Calculated properties

SnRu2Se4 (P63/mmc) was studied in r²SCAN+rVV10, where its D_calc equals 7.34 g cm⁻³, its formation energy with respect to competing phases equals 328 meV atom⁻¹, its E_coh per atom equals 4.13 eV/atom and its total DOS at the Fermi energy equals 0.44 per eV per atom.

Within r2SCAN, MnCoB (Ima2) is found to have a D_calc of 7.47 g cm⁻³, a formation energy with respect to competing phases of 84 meV atom⁻¹, an E_coh per atom of 5.01 eV/atom and a total DOS at the Fermi energy of 0.41 per eV per atom.

AlTiTaN4 (Pnma) was studied in r2SCAN, where its D_calc equals 7.69 g cm⁻³, its formation energy with respect to competing phases equals 217 meV atom⁻¹, its E_coh per atom equals 6.36 eV/atom and its total DOS at the Fermi energy equals 0.02 per eV per atom.

Within r²SCAN+rVV10, CrVTe4 (P-6m2) is found to have a D_calc of 6.47 g cm⁻³, a formation energy with respect to competing phases of 149 meV atom⁻¹, an E_coh per atom of 3.43 eV/atom and a total DOS at the Fermi energy of 0.13 per eV per atom.

SiSO4 (P1) was studied in r²SCAN+rVV10, where its D_calc equals 2.02 g cm⁻³, its formation energy with respect to competing phases equals 49 meV atom⁻¹ and its E_coh per atom equals 5.24 eV/atom.

CoMnTe (F-43m) was studied in r2SCAN, where its D_calc equals 8.03 g cm⁻³, its formation energy with respect to competing phases equals 243 meV atom⁻¹, its E_coh per atom equals 3.56 eV/atom and its total DOS at the Fermi energy equals 0.41 per eV per atom.

Within r2SCAN, NaCu2O4 (I41/a) is found to have a D_calc of 4.54 g cm⁻³, a formation energy with respect to competing phases of 131 meV atom⁻¹, an E_coh per atom of 3.65 eV/atom and a total DOS at the Fermi energy of 0.51 per eV per atom.

Within r2SCAN, CuMn2Cr2VS8 (Imm2) is found to have a D_calc of 3.87 g cm⁻³, a formation energy with respect to competing phases of 60 meV atom⁻¹, an E_coh per atom of 4.21 eV/atom and a total DOS at the Fermi energy of 0.28 per eV per atom.

Within r2SCAN, AgScIr2O6 (P-1) is found to have a D_calc of 8.94 g cm⁻³, a formation energy with respect to competing phases of 25 meV atom⁻¹, an E_coh per atom of 5.36 eV/atom and a total DOS at the Fermi energy of 0.31 per eV per atom.

Within r²SCAN+rVV10, cubic NiS2 is found to have a D_calc of 4.49 g cm⁻³ and an E_coh per atom of 4.15 eV/atom. Measurements on it find a density of 4455 kg/m³.

Within r2SCAN, GeW2O6 (P21/m) is found to have a D_calc of 6.88 g cm⁻³, a formation energy with respect to competing phases of 47 meV atom⁻¹, an E_coh per atom of 6.12 eV/atom and a total DOS at the Fermi energy of 0.09 per eV per atom.

Within r²SCAN+rVV10, K4Mo2O5(O2)3 (P1) (no spin) is found to have a D_calc of 3.29 g cm⁻³ and an E_coh per atom of 4.52 eV/atom.

Within r2SCAN, PbF2 (P63/mmc) is found to have a D_calc of 9.13 g cm⁻³, a formation energy with respect to competing phases of 108 meV atom⁻¹ and an E_coh per atom of 3.97 eV/atom. Experiment gives PbF2 (phase not stated) a density of 8.24 g/cm³ (293 K, one of two values) and a cohesive energy of 3.51 eV per atom (heats of formation).

ordered Ba0.5Sr0.5AuAs (Pnnm) was studied in r²SCAN+rVV10, where its D_calc equals 8.27 g cm⁻³, its formation energy with respect to competing phases equals 11 meV atom⁻¹, its E_coh per atom equals 4.04 eV/atom and its total DOS at the Fermi energy equals 0.03 per eV per atom.

Ca2ZrO4 (Pbam) was studied in r2SCAN, where its D_calc equals 4.22 g cm⁻³, its formation energy with respect to competing phases equals -7 meV atom⁻¹ and its E_coh per atom equals 6.53 eV/atom.

AlF3 (Pnma) was studied in r2SCAN, where its D_calc equals 3.52 g cm⁻³, its formation energy with respect to competing phases equals 273 meV atom⁻¹ and its E_coh per atom equals 5.15 eV/atom. As measured, AlF3 (R-3c) has a cohesive energy of 5.35 eV per atom (heats of formation). As measured, AlF3 (trigonal, R-3c) has a density of 3.1 g/cm³.